Calculated properties

HSE06+rVV10 on r2SCAN+rVV10 geometries gives one Hf atom on free-standing monolayer h-BN with a six-atom hole (one ring) whose 6 rim atoms each carry one H (where it lands, in a periodic sheet of 72 atoms) an E_HOMO vs. vacuum level on the side with the atom of -4.08 eV and an E_LUMO vs. vacuum level on the side with the atom of -2.25 eV. r2SCAN meta-GGA predicts that an In atom (bonded to 5 O and 1 H; to 6 O without the defect; 1.95 Å from the defect) at interstitial H (charge -1; as H on metal; nearest metals Ga at 1.8 Å, In at 2.0 Å, Zn at 2.4 Å, In at 2.5 Å and Ga at 2.8 Å) in amorphous indium gallium zinc oxide with an atomic ratio of In:Ga:Zn = 3:2:1 (remark: not checked against measurements; a learned potential made the glass; usually not the lowest form at this charge; includes a lasting rearrangement of the glass; without the cell's charged background, about 0.2 eV higher per unit of positive charge; with the core hole its sign may differ) has an initial-state In 1s core-level binding energy shift relative to the In average in the defect-free film of 0.09 eV and an initial-state ΔBE(In 1s) vs. the same atom without the defect of 0.22 eV. rev-vdW-DF2 gives cyclo[CH2CH2CH2CH2CH2]* → cyclo[CH2CH2CH2CH2CH]* + H* on the Si-terminated (10-12) surface of TaSi2 (remark: not checked against measurements) a reaction energy relative to isolated adsorbed species, without coadsorbate interactions of -0.22 eV. ωB97X-D3(BJ) predicts that the transition state of the gas-phase protolysis Pt(MeCp)(CH3)3 + CH3CH(CH3)OH → Pt(CH3CH(CH3)O)(MeCp)(CH3)2 + CH4 (S = 0 pathway) has a length of the Pt-C bond being cleaved of 2.33 Å, a Mayer bond order of the breaking Pt–C bond of 0.44, a length of the H-O bond being cleaved of 1.32 Å, a Mayer bond order of the breaking H–O bond of 0.34, a r(Pt–O) for the bond being formed of 2.16 Å and a BO_Mayer(Pt–O) of the forming bond of 0.35. HSE06 hybrid DFT gives a tantalum dopant on an indium site in indium gallium zinc oxide (ZnInGaO4) (#160) (chemical potentials referenced to the elemental phases) (remark: a hybrid suits this metal reservoir poorly; not checked against measurements) a formation energy ΔEf with the Fermi level at the center of the bandgap of -5.21 eV, a most stable charge state with the Fermi level at midgap of 2 e and an E_form at the VBM (q = +2) of -8.25 eV. r2SCAN+rVV10 predicts that one Kr atom on free-standing monolayer h-BN with a ten-atom hole (two fused rings) whose 8 rim atoms each carry one H (the relaxed defect's two sides differ, and one is called the upper, in its physisorption well on the way out below) has a height above the sheet's mid-plane of -2.23 Å, an off-center distance from the middle of the defect, parallel to the surface of 0.28 Å, a Bader charge on Kr of 0.00 e, a minimum Kr(guest)–H(sheet) distance of 3.08 Å, a minimum Kr(guest)–B(sheet) distance of 3.92 Å and a maximum atomic displacement in the sheet of 0.52 Å. ωB97M-V/C-PCM//B3LYP-D4 predicts that aqueous-phase Si–O bond scission by HF + H3O⁺ in the SiO2 model cluster SiF3-OSiH3 (3 extra explicit H2O, [preassociated etchant] = 1 M, associative mechanism) (remark: this method missed its lab check) has a relative Gibbs energy of the post-reaction complex (25 °C, separated reactants as zero) of 50.3 kJ/mol. ωB97X-D3(BJ) gives gaseous AsO2H⁻ (doublet, anion of: hydridodioxoarsenic) an As(center)–O(ligand) distance of 1.665 Å, a d(As–H) of 1.569 Å, a θ(H–As–O) of 105 ° and an angle O-As-O of 121 °.